Computed values

Compound; Space group; System; Theory; Remark; Result
a shorted capacitor of wurtzite Al0.86B0.14N (0001) between Nb-ended NbN(111) electrodes; -; 8 cation planes thick, ordered alloy with zigzag chains of the rarer cation, rock-salt NbN strained to fit the film, single domain; r²SCAN+rVV10; "the same calculation in HSE06 missed its lab check; an electrode reconstructed; an interface reacted"; "electron barrier height for polarization directed away from the interface 2.02 eV; electron barrier height for polarization directed toward the interface 2.46 eV; EF − EV at the interface that the polarisation points away from 3.10 eV; hole barrier Φh at the interface with positive bound polarization charge 2.66 eV"
the gas-phase protolysis Nb(OH)F4 + H2O → Nb(OH)2F3 + HF; -; -; ωB97X-D3(BJ); -; "Nb–F interatomic distance for the bond that reacts in the first reactant 1.85 Å; Mayer bond order of the first reactant's reacting niobium–fluorine bond 0.94; first reactant's Hirshfeld charge on niobium 1.13 e; second reactant's reacting H–O bond length 0.96 Å; Mayer bond order of the reacting H-O bond in the second reactant 1.00"
bare rutile SnO2(110); -; ordered monolayer of the phosphonic acid C11H23O3P (R-PO(OH)2 → RPO3H* + H*, R = undec-10-enyl, H* on a surface anion); r²SCAN+rVV10 on rev-vdW-DF2 geometries; "this kind of calculation missed its lab check; sensitive to the slab's thickness; at one density or more, not every molecule is bonded to the surface; at one density or more, protons moved, so the layer isn't quite the equation's product; at one density or more, a proton has passed between the heads, so the equation gives their average form"; most stable coverage by energy per molecule (among 2.33, 3.11 and 4.66) 2.33 molecules/nm²
gas-phase ion-pair formation e⁻ + Cu(acac)(NMe3) → Cu(NMe3)⁺ + acac⁻ + e⁻; -; acac: acetylacetonato; PBE0-D3(BJ)//ωB97X-D3(BJ); not checked against measurements; 0 K thermochemical limit for the reaction 6.87 eV
amorphous InZnO_x (In/Zn = 1/2); -; "In atom (neighbours O at 2.10, 2.10, 2.12, 2.23 and 2.24 Å; nearest metal Zn at 2.98 Å; 2.97 Å from the defect) at an O vacancy (charge +2; the missing O was bonded to 2 In and 2 Zn; nearest metals Zn at 2.2 Å, Zn at 2.7 Å, In at 2.8 Å, In at 3.0 Å and Zn at 3.1 Å)"; HSE06 ΔSCF on r²SCAN geometries; "not checked against measurements; a learned potential made the glass; without the cell's charged background, about 0.2 eV higher per unit of positive charge"; In 3d binding energy relative to the average for indium in the defect-free film 0.16 eV
interstitial H in amorphous Sn-Zn oxide (Sn:Zn = 1:1); -; -; HSE06 (relaxed in HSE06); "a learned potential made the glass; not checked against measurements; the RPA puts such levels lower in energy; some of its traps are shallow in r2SCAN, and may ionise in a larger cell"; inter-sample standard deviation of the +1/-1 thermodynamic charge transition level, between the lowest-energy sites of each charge state 0.22 eV
WC; P6̄m2, no. 187; free-standing wire, 0.43 nm across and running along [0001],, 4 atoms per unit cell, composition W₂C₂; PBEsol on rescaled r²SCAN geometries; "not checked against measurements; partly reconstructed from the ideal cut"; "E − E_bulk per atom at 0 K 2.882 eV/atom; surface excess energy based on nominal area at 0 K 4.82 J m-2"
TiSi2; Cmcm; dissolved Ru, rich limits set by the pure elements or spontaneous vacancies, ignoring other compounds; optB86b-vdW on r²SCAN geometries; not checked against measurements; "equilibrium activation energy for diffusion by the interstitial mechanism, relative to its most stable site (Ti-rich limit) 4.94 eV; equilibrium activation energy for diffusion by the interstitial mechanism, relative to its most stable site (Si-rich limit) 4.09 eV"